Within PBEsol, Zn3HgBeTe5(100) (Imm2) (8.5 Å thin film) is found to have an EA of 3.71 eV.
Within PBEsol, a neutral O interstitial in BaSrAl4O8 (Imm2) (28-atom cell, from the pure elements) is found to have a ΔEf of 1.14 eV.
PdMn2Sc3Ge3(010) (Amm2) (5.6 Å thin film) was studied in HSE06 (remark: not the ground state; doubtful: it includes the strain energy of another functional's geometry), where its surface energy γ equals 1.68 J/m².
Within SevenNet-l3i5 (machine-learned potential), the S_{i}× defect in PVS4 (P-1) (36-atom simulation cell, with respect to the elemental phases) (remark: doubtful: it includes the strain energy of another functional's geometry) is found to have a ΔEf of 1.65 eV.
Within vdW-DF, the v_{Ta}× defect (site 2 of 2) in MoNb2Ta2Se10 (R3m) (simulation box of 45 atoms) is found to have an average DOS within approximately ±0.4 eV of the Fermi level of 0.580 states/eV per atom.
Within PET-OMat-S (machine-learned potential), the (110) surface of YSc2Ir3 (P4/mmm) (9.2 Å film) is found to have a surface energy γ of 1.55 J/m².
Zr4BTe4 (C2/m) was studied in PET-OMAD-S (machine-learned potential), where its K0 equals 58 GPa.
Within r2SCAN+rVV10, the Ag_{Pd} defect in Cu3Ni4Pd (P2/c) (substituted fraction x = 1/4) is found to have an average DOS within approximately ±0.4 eV of the Fermi level of 0.879 states/eV per atom, a total spin moment ms of the cell of 10.58 μ_B and a largest local spin magnetic moment μ_spin of 0.727 μ_B.
Within r2SCAN, the Au_{Pd} defect in PdRhYCa (F-43m) (substituted fraction x = 1/8) is found to have an average DOS within approximately ±0.4 eV of the Fermi level of 0.423 states/eV per atom.
The (10-10) surface of La2RuCo3 (P63/mmc) (13.3 Å film) was studied in PBEsol, where its magnetization M equals 0.20 Bohr magnetons per atom.
In substituting for Sn in U2Ir2Sn (P4/mbm) (25% In) was studied in PBEsol, where its average DOS within approximately ±0.4 eV of the Fermi level equals 2.112 states/eV per atom, its DOS spin polarization near EF equals 42.71 % and its largest local spin magnetic moment μ_spin equals 0.820 μ_B.
The Cd_{Nb} defect in monoclinic NbAlO4 (25% Cd-doped) was studied in OFR2, where its total spin moment ms of the cell equals 3 μ_B and its largest local spin magnetic moment μ_spin equals 0.930 μ_B.
Within r2SCAN+D3(BJ)-ATM, a vanadium atom occupying an In lattice site in rh-In2O3 (substituted fraction x = 1/16) is found to have a total spin moment ms of the cell of 1.926 μ_B and a largest local spin magnetic moment μ_spin of 1.599 μ_B.
Within PBEsol, the Ca_{Bi}× defect in BiIn2Ca (P4/mmm) (simulation box of 32 atoms) is found to have an average DOS within approximately ±0.4 eV of the Fermi level of 0.455 states/eV per atom.
Within r2SCAN+D3(BJ)-ATM, the Br_{I} defect (next to 3 Mg) in VMg2I6 (P-1) (substituted fraction x = 1/24) is found to have a substitutional energy of -0.58 eV.
Within HSE06, Au substituting for Mg in MgCuP (P63/mmc) (1 in 24) is found to have an average DOS within approximately ±0.4 eV of the Fermi level of 0.066 states/eV per atom.